Calculated properties

the gas-phase dissociative ionization e⁻ + MgCp2(OH2) → MgCp2⁺ + H2O + 2 e⁻ was studied in B2GP-PLYP-D3(BJ)//ωB97X-D3(BJ) (remark: not checked against measurements), where its thermodynamic threshold energy at 0 K equals 8.23 eV.

the gas-phase dissociative ionization e⁻ + Sb(tBu)Cl2 → SbCl2⁺ + tBu + 2 e⁻ was studied in CCSD(T)//ωB97X-D3(BJ) (remark: not checked against measurements), where its thermodynamic threshold energy at 0 K equals 10.60 eV.